[PET-OMAD-S (machine-learned potential)] anti-ThCr2Si2-type La2BiO2, neutral V_Bi center, relative to the pure elements, supercell of 25 atoms: E_form = 1.02 eV
[MACE-MPA-0 (machine-learned potential)] monoclinic InGa3AlN5 (space group No. 8), neutral V_Ga center (site 3 of 3), relative to the pure elements, supercell of 30 atoms: E_form = 6.59 eV
[PBEsol] CuPt-ordered InGaP2 (space group R3m), neutral P-on-In antisite, 28-atom cell, from the pure elements: E_form = 1.67 eV
[rSCAN] tetragonal Li2BaTa2O7 (space group No. 139), neutral V_Ta center, relative to the pure elements, supercell of 24 atoms (remark: doubtful: it includes the strain energy of another functional's geometry): E_form = 18.77 eV
[LDA] ZrBr3 (space group P63/mcm), neutral Zr vacancy, 24-atom cell, Zr-rich: E_form = 1.81 eV
[MACE-MPA-0 (machine-learned potential)] monoclinic TaSnSe4 (space group No. 10), neutral V_Sn center, relative to the pure elements, supercell of 24 atoms (remark: doubtful: it includes the strain energy of another functional's geometry): E_form = 1.43 eV
[SevenNet-l3i5 (machine-learned potential)] BaPbSn2F8, neutral V_F center (site 3 of 4) in a sheet, relative to the pure elements, supercell of 24 atoms: E_form = 4.15 eV
[PBE] ScInSb2Te6, neutral Te vacancy (site 3 of 6) in a sheet, 20-atom cell, from the pure elements (remark: doubtful: it includes the strain energy of another functional's geometry): E_form = 1.49 eV
[PBE+D3(BJ)] monoclinic In2Ga2AlAs5 (space group No. 8), neutral In_Ga center (site 2 of 2), relative to the pure elements, supercell of 30 atoms (remark: doubtful: it includes the strain energy of another functional's geometry): E_form = 0.12 eV
[LDA] monoclinic YSc5N6 (space group No. 12), neutral Li_i center, relative to the pure elements, supercell of 24 atoms (remark: doubtful: it includes the strain energy of another functional's geometry): E_form = 1.83 eV
[PBE] Hf5ZrTiN7 (space group Cm), neutral N vacancy (site 5 of 7), 42-atom cell, from the pure elements: E_form = 2.95 eV
[MACE-MPA-0 (machine-learned potential)] monoclinic Ge2Si3C3Sn2 (space group No. 8), neutral V_Sn center (4-fold site), relative to the pure elements, supercell of 30 atoms: E_form = 4.56 eV
[r²SCAN] monoclinic SnGeSi4N8 (space group No. 6), neutral Ge_Si center (site 3 of 4), relative to the pure elements, supercell of 28 atoms (remark: doubtful: it includes the strain energy of another functional's geometry): E_form = 2.45 eV
[SevenNet-0+D3(BJ) (machine-learned potential)] trigonal Hg2Mg4Se3Te3 (space group No. 156), neutral Mg_Hg center (next to 4 Te), relative to the pure elements, supercell of 48 atoms: E_form = -1.46 eV
[LDA] trigonal GaAlNAs (space group No. 156), neutral V_As center (next to 3 Al and 1 Ga), relative to the pure elements, supercell of 32 atoms (remark: doubtful: it includes the strain energy of another functional's geometry): E_form = 1.62 eV
[MACE-MPA-0 (machine-learned potential)] trigonal Ge2SbGaTe5 (space group No. 156), neutral V_Sb center, relative to the pure elements, supercell of 36 atoms (remark: doubtful: it includes the strain energy of another functional's geometry): E_form = 0.71 eV